{"compound": "K2Ag2TiS4 (potassium silver titanium sulfide)", "space_group": "C222", "method": "PBEsol+DMFT", "largest lasting moment of a d shell in the paramagnet [μB]": 0.000, "largest instantaneous moment of a d shell [μB]": 1.513}
{"compound": "Ta-Au compound Ta3Au2", "space_group": "I4/mmm", "method": "optB86b-vdW", "formation energy [eV per atom]": -0.16}